At the HSE level, CaHfO$_{3}$ (calcium hafnate) in R3c, No. 161 shows a mean atomic volume of 13.0 Å^3/atom. According to r²SCAN, BiCu$_{2}$BS$_{4}$ in P3$_{1}$21, No. 152 has a mean atomic volume of 17.8 Å^3/atom. At the r²SCAN level, RaPo in P6$_{3}$/mmc, No. 194 shows a mean atomic volume of 51.0 Å^3/atom. At the r²SCANh level, Na$_{2}$Zn$_{4}$W$_{4}$SiO$_{16}$F$_{6}$ in C2/m, No. 12 shows a mean atomic volume of 11.5 Å^3/atom. At the r²SCAN level, BaMn$_{2}$OTe$_{2}$ in Imm2, No. 44 shows a mean atomic volume of 28.1 Å^3/atom. According to r²SCAN+rVV10, W$_{3}$Sb in Pm-3n, No. 223 has a mean atomic volume of 16.6 Å^3/atom. At the r²SCAN level, Sn18Ge5 in I-43m shows a mean atomic volume of 35.3 Å^3/atom. According to r²SCAN, W$_{2}$Re$_{2}$CN in P-6m2, No. 187 has a mean atomic volume of 11.8 Å^3/atom. At the r²SCAN+rVV10 level, AgP$_{3}$Se$_{6}$ in C2, No. 5 shows a mean atomic volume of 23.9 Å^3/atom. At the GGA-PBEsol level, Cs$_{5}$V$_{2}$Se$_{6}$ in C2/m, No. 12 shows a mean atomic volume of 40.9 Å^3/atom. At the r²SCAN level, KIn$_{4}$(PF$_{6}$)$_{4}$Br in I4, No. 79 shows a mean atomic volume of 16.3 Å^3/atom. According to r²SCAN, KVWO$_{6}$ in P2$_{1}$2$_{1}$2$_{1}$, No. 19 has a mean atomic volume of 14.8 Å^3/atom. According to r²SCAN, HgCd3 in Pm-3m has a mean atomic volume of 22.0 Å^3/atom. According to r²SCAN, Cr$_{3}$GeB$_{4}$ in P-6m2, No. 187 has a mean atomic volume of 9.3 Å^3/atom. According to GGA-PBEsol, Zr$_{3}$NiAl$_{2}$N in Fd-3m, No. 227 has a mean atomic volume of 15.2 Å^3/atom. At the r²SCAN+U level, Al2CrV3O12 in C2/m shows a mean atomic volume of 10.8 Å^3/atom.